Computed values

According to ωB97X-D3(BJ), the product complex of the gas-phase reaction Hf(CH3O)(MeCp)2(CH3) + Si(NH2)4 → Hf(NHSi(NH2)3)(CH3O)(MeCp)(CH3) + MeCpH (singlet; second reactant: a molecular model of an amino group; surface modeled: silicon nitride; MeCpH: 1-methylcyclopentadiene) has a Hf–C separation for the bond that undergoes scission in the reaction of 4.15 Å, a Hf-C Mayer bond order (bond broken by the reaction) of 0.03, a H–N separation for the bond that undergoes scission in the reaction of 2.66 Å, a H-N Mayer bond order (bond broken by the reaction) of 0.00, a separation of the hafnium and nitrogen atoms between which the reaction forms a bond of 2.11 Å and a hafnium-nitrogen bond order from Mayer analysis for the bond that the reaction forms of 0.89.
At the ωB97X-D3(BJ) level, the reactant complex of the gas-phase reaction Hf(CH3O)3Cp + Si(OH)(CH3)(OSiH3)2 → Hf(OSi(CH3)(OSiH3)2)(CH3O)3 + CpH (singlet; second reactant: a molecular model of a silanol beside a methyl; surface modeled: a low-k organosilicate) shows a Hf–C separation for the bond that undergoes scission in the reaction of 2.51 Å, a Hf-C Mayer bond order (bond broken by the reaction) of 1.67, a H–O separation for the bond that undergoes scission in the reaction of 0.98 Å, a H-O Mayer bond order (bond broken by the reaction) of 0.83, a separation of the hafnium and oxygen atoms between which the reaction forms a bond of 2.35 Å and a hafnium-oxygen bond order from Mayer analysis for the bond that the reaction forms of 0.38.
According to ωB97X-D3(BJ), the transition state of the gas-phase reaction Hf(MeCp)2(CH3)2 + cyclo[OSiH2OSiH2] → Hf(OSiH2OSiH2CH3)(MeCp)2(CH3) (singlet path; second reactant: a molecular model of a siloxane ring of two Si; surface modeled: silica) has a Hf···C separation in the bond undergoing cleavage of 2.45 Å, a MBO(Hf–C) for the breaking bond of 0.75, a Si···O separation in the bond undergoing cleavage of 1.70 Å, a MBO(Si–O) for the breaking bond of 0.87, a Hf···O separation in the nascent bond of 2.27 Å and a Mayer bond order of the forming Hf-O bond of 0.26.
At the ωB97X-D3(BJ) level, gaseous HfMe4⁻ (doublet, anion of: tetramethylhafnium) (remark: the ion is at best metastable) shows a Hf–C distance (center to ligand) of 2.298 Å, a smallest C–Hf–C bond angle of 97 ° and a maximum C–Hf–C valence angle of 138 °.
According to ωB97X-D3(BJ), the product complex of the gas-phase reaction Hf(CH3)2Cp2 + SiH(OSiH3)3 → HfH(CH3)2Cp + Si(OSiH3)3(cyclo[CHCHCHCHCH]) (singlet; second reactant: a molecular model of a hydride; surface modeled: silica) has a Hf–C separation for the bond that undergoes scission in the reaction of 4.09 Å, a Hf-C Mayer bond order (bond broken by the reaction) of 0.00, a Si–H separation for the bond that undergoes scission in the reaction of 2.48 Å, a Si-H Mayer bond order (bond broken by the reaction) of 0.09, a separation of the hafnium and hydrogen atoms between which the reaction forms a bond of 1.90 Å and a hafnium-hydrogen bond order from Mayer analysis for the bond that the reaction forms of 0.64.
According to ωB97X-D3(BJ), the gas-phase reaction Hf(CH3O)3Cp + cyclo[NHSiH2NHSiH2] → Hf(NHSiH2NHSiH2(cyclo[CHCHCHCHCH]))(CH3O)3 (second reactant: a molecular model of a silazane ring of two Si; surface modeled: silicon nitride) (remark: the new group bends back onto the metal, which a surface may not allow) has a r(Hf···C) in the product (cleaved bond) of 5.22 Å, a Hf-C Mayer BO (cleaved bond, product) of 0.00, a length of the newly formed Hf–N bond in the product of 2.11 Å, a Mayer bond index for the Hf-N bond formed in the product of 0.87, a length of the newly formed Si–C bond in the product of 1.91 Å and a Mayer bond index for the Si-C bond formed in the product of 0.90.